Compound	Space group	Case	Method	Remark	Result
InCu2Sb	R-3m, #166	-	HSE	doubtful: it relaxed to a cell whose proportions differ from the given one's by over 8%	frequency of the lowest Γ-point optical mode (negative values denote imaginary frequencies) 58.74 cm^-1
Hf4RhAu	P4/mmm	-	PET-MAD-S 1.6 (machine-learned potential)	-	shear modulus (VRH average) 48.19 GPa; VRH Young's modulus 128.5 GPa; stiffness matrix element C11 179.2 GPa; stiffness matrix element C12 94.83 GPa; stiffness matrix element C13 114.0 GPa; stiffness matrix element C33 154.3 GPa
CsPN2	Fd-3m	-	N12-SX	doubtful	hole effective mass mh* harmonically averaged over directions 0.694 m_0
Ga2S2Te	I4_1md, #109	+3% uniaxial strain parallel to [100]	HSE03	-	theoretical minimum direct energy gap 2.772 eV
Ti2SnS5Se	P3m1, #156	-	r²SCAN+rVV10	-	ρ 3.961 g cm⁻³; average nearest-neighbor distance 2.484 Å; lattice parameter a 3.525 Å; lattice parameter c 17.68 Å; mean distance d_avg of the 6 nearest atoms from the Sn site 2.535 Å
VWP2	Pmc2_1, #26	-	PET-MAD-S 1.6 (machine-learned potential)	without LO-TO splitting	highest phonon wavenumber at q = 0 (without LO–TO splitting) 417 cm^-1
indium phosphide	-	sheared by +5.4% between the [001] and [110] axes	HSE	-	average nearest-neighbor distance 2.535 Å; distance from indium to the closest atom in its first coordination shell 2.535 Å; largest In–ligand distance in the first coordination shell 2.580 Å
Sc2Rh2Zn	Immm, #71	-	r²SCAN	-	formation energy per atom -0.83 eV per atom
Ba2IrZnO6	Fm-3m, #225	-2% equibiaxial strain in (001)	vdW-DF-cx	not the ground state	magnetization M 0.25 Bohr magnetons per atom
SrNbNO2	P4mm, #99	-	MACE-MPA-0 (machine-learned potential)	doubtful: it relaxed to a cell whose proportions differ from the given one's by over 8%	formation energy per atom -2.30 eV per atom
magnesium gallium selenide	Fd-3m, #227	-	GGA-PBEsol	-	B0 63 GPa
SiGeO4	I4_1md, #109	-	r²SCAN+rVV10	-	theoretical E_gap 4.07 eV
HfV5	P-3m1, #164	-	PET-MAD-S 1.6 (machine-learned potential)	without LO-TO splitting	highest phonon wavenumber at q = 0 (without LO–TO splitting) 242 cm^-1
gallium vanadate	Cmcm, #63	-	PET-OMAD-S (machine-learned potential)	-	V/N 11.5 Å^3/atom
Nb5Ni	Cmmm, #65	P = 20 GPa	GGA-PBEsol	-	density of electronic states g(E) within roughly 0.2 eV on either side of the Fermi level 0.895 states/eV per atom
Cr6Al2GaC3	C2/m, #12	-	r²SCAN	-	density of electronic states g(E) within roughly 0.4 eV on either side of the Fermi level 0.647 states/eV per atom; near-EF spin polarization -13.82 %; maximum atom-resolved spin moment 1.746 μB